DFT results

Q: What does PBE give for lead tin antimonide (PbSnSb2) in #187?
A: The mean density of states in a window of roughly ±0.2 eV centred on EF is 0.308 states/eV per atom and the mean carrier speed at the Fermi energy is 6.269 10⁵ m/s.

Task: estimate the PBE result for a (110) slab of nickel copper oxide (NiCuO4) in #74 (7.9 Å thick film).
Answer: mean density of states in a window of roughly ±0.2 eV centred on EF 0.534 states/eV per atom, spin polarisation near the Fermi level -3.47 % and largest on-site spin moment 0.263 μB

Task: estimate the PBEsol result for a (100) slab of rutile VO2 in #136 (11.3 Å thick film).
Answer: mean density of states in a window of roughly ±0.2 eV centred on EF 0.472 states/eV per atom and spin polarisation near the Fermi level 79.61 %

Q: What does PBE give for a (010) slab of zirconium titanium carbide (ZrTiC2) in #59 (9.0 Å thick film)?
A: The mean density of states in a window of roughly ±0.2 eV centred on EF is 0.159 states/eV per atom.

Task: estimate the LDA result for a (11-20) slab of Au-Ag-In compound Au3AgIn in #156 (9.2 Å thick film).
Answer: mean density of states in a window of roughly ±0.2 eV centred on EF 0.344 states/eV per atom

Task: estimate the r2SCAN result for a (001) slab of Ni-Sn-Bi compound Ni3Sn2Bi2 in #12 (10.5 Å thick film).
Answer: mean density of states in a window of roughly ±0.2 eV centred on EF 0.481 states/eV per atom

Q: What does PBEsol give for a (110)-cut slab of Mg-Cd compound MgCd (thickness of about 8 Å, with substitution of the outermost Cd by Sc)?
A: The mean density of states in a window of roughly ±0.2 eV centred on EF is 0.751 states/eV per atom.

Q: What does LDA give for a (100) slab of γ′-AlCu3 (6.4 Å thick film)?
A: The mean density of states in a window of roughly ±0.2 eV centred on EF is 0.439 states/eV per atom.

Task: estimate the PW91 result for VTl2CS in #187.
Answer: mean density of states in a window of roughly ±0.2 eV centred on EF 0.538 states/eV per atom and spin polarisation near the Fermi level 67.59 %

Task: estimate the PBE result for a (11-20) slab of Nb2CN in #156 (6.6 Å thick film).
Answer: mean density of states in a window of roughly ±0.2 eV centred on EF 0.554 states/eV per atom

Task: estimate the LDA result for the (110) surface of B2 WMo in Pm-3m (4.4 Å film).
Answer: mean density of states in a window of roughly ±0.2 eV centred on EF 1.007 states/eV per atom

Task: estimate the PBE result for a (001) slab of bcc Fe in #229 (9.9 Å thick film).
Answer: mean density of states in a window of roughly ±0.2 eV centred on EF 1.115 states/eV per atom, spin polarisation near the Fermi level -18.29 % and largest on-site spin moment 2.937 μB

Task: estimate the PBE result for a (001)-cut slab of Mo (thickness of about 8 Å, with substitution of the outermost Mo by Nb).
Answer: mean density of states in a window of roughly ±0.2 eV centred on EF 1.115 states/eV per atom

Task: estimate the PBEsol result for a (10-10) slab of 1T-NiTe2 (13.3 Å thick film).
Answer: mean density of states in a window of roughly ±0.2 eV centred on EF 0.568 states/eV per atom

Task: estimate the PBEsol result for a (110)-cut slab of Cr-Al compound Cr2Al (thickness of about 8 Å, with substitution of the outermost Al by Mg).
Answer: mean density of states in a window of roughly ±0.2 eV centred on EF 1.155 states/eV per atom

Task: estimate the PBEsol result for hafnium cobalt silicide (HfCoSi) in #216.
Answer: mean density of states in a window of roughly ±0.2 eV centred on EF 1.451 states/eV per atom, mean carrier speed at the Fermi energy 1.712 10⁵ m/s, spin polarisation near the Fermi level -24.13 %, GH 50.09 GPa, Hill Young's modulus EH 136.5 GPa and c11 265.4 GPa

Task: estimate the r2SCAN result for a (11-20) slab of Li-Pt compound Li2Pt in #191 (8.3 Å thick film).
Answer: mean density of states in a window of roughly ±0.2 eV centred on EF 0.232 states/eV per atom

Q: What does PBEsol give for a (100) slab of Fe2LaAsN in #63 (7.7 Å thick film) (remark: doubtful)?
A: The mean density of states in a window of roughly ±0.2 eV centred on EF is 0.957 states/eV per atom.

Q: What does AM05 give for silver chromium telluride (AgCrTe2) in #164?
A: The mean density of states in a window of roughly ±0.2 eV centred on EF is 0.288 states/eV per atom, the mean carrier speed at the Fermi energy is 4.338 10⁵ m/s, the spin polarisation near the Fermi level is 61.72 % and the largest on-site spin moment is 3.161 μB.

Task: estimate the r2SCAN result for Fe2Co in Fmmm.
Answer: mean density of states in a window of roughly ±0.2 eV centred on EF 0.423 states/eV per atom, mean carrier speed at the Fermi energy 5.518 10⁵ m/s, spin polarisation near the Fermi level -37.00 % and largest on-site spin moment 2.755 μB

Task: estimate the PBEsol result for a (100) slab of Ag-Cu-Sn compound Ag2CuSn in #31 (6.9 Å thick film).
Answer: mean density of states in a window of roughly ±0.2 eV centred on EF 0.336 states/eV per atom

Task: estimate the PBE result for NiAs-type CrSb in P63/mmc.
Answer: mean density of states in a window of roughly ±0.2 eV centred on EF 0.561 states/eV per atom, mean carrier speed at the Fermi energy 4.552 10⁵ m/s and largest on-site spin moment 2.802 μB
Measurements on it find an ordered moment of 2.7 μB (B8_1 (NiAs type), for Cr, given as 2S, below Neel point, neutron diffraction).

Task: estimate the LDA result for the (110) surface of ZrTiN2 in P4/mmm (8.8 Å film).
Answer: mean density of states in a window of roughly ±0.2 eV centred on EF 0.438 states/eV per atom

Task: estimate the WC result for a (10-10) slab of delta′-NbN (5.0 Å thick film).
Answer: mean density of states in a window of roughly ±0.2 eV centred on EF 0.603 states/eV per atom

Q: What does r2SCAN give for a (110) slab of Heusler AlMn2V in #225 (8.1 Å thick film) (remark: doubtful)?
A: The mean density of states in a window of roughly ±0.2 eV centred on EF is 0.566 states/eV per atom, the spin polarisation near the Fermi level is -2.77 % and the largest on-site spin moment is 3.214 μB.

Task: estimate the r2SCAN result for a (110) slab of B2 AlRh (8.5 Å thick film).
Answer: mean density of states in a window of roughly ±0.2 eV centred on EF 0.381 states/eV per atom

Task: estimate the PBE result for the (101) surface of BaCo2As2 in I4/mmm (7.3 Å film).
Answer: mean density of states in a window of roughly ±0.2 eV centred on EF 0.604 states/eV per atom

Task: estimate the LDA result for an atomically thin sheet of YCI in #12 (1-layer-thick film).
Answer: mean density of states in a window of roughly ±0.2 eV centred on EF 0.257 states/eV per atom

Q: What does PBE give for the (110) surface of CoPdNi in I4mm (5.5 Å film)?
A: The mean density of states in a window of roughly ±0.2 eV centred on EF is 1.346 states/eV per atom, the spin polarisation near the Fermi level is -78.93 % and the largest on-site spin moment is 1.986 μB.

Task: estimate the LDA result for dhcp Co.
Answer: mean density of states in a window of roughly ±0.2 eV centred on EF 0.964 states/eV per atom, mean carrier speed at the Fermi energy 3.107 10⁵ m/s, spin polarisation near the Fermi level -64.69 % and largest on-site spin moment 1.642 μB
As measured, Co (phase not stated) has an ordered moment of 1.71 μB (for Co, net of 3d and 4s parts, neutron diffraction).

Task: estimate the r2SCAN result for a (010) slab of cobalt nickel silicide (CoNiSi2) in #26 (17.5 Å thick film).
Answer: mean density of states in a window of roughly ±0.2 eV centred on EF 0.388 states/eV per atom

Task: estimate the PBE result for a (11-20) slab of Rh-Co compound RhCo in #187 (8.0 Å thick film).
Answer: mean density of states in a window of roughly ±0.2 eV centred on EF 1.372 states/eV per atom, spin polarisation near the Fermi level -31.91 % and largest on-site spin moment 2.097 μB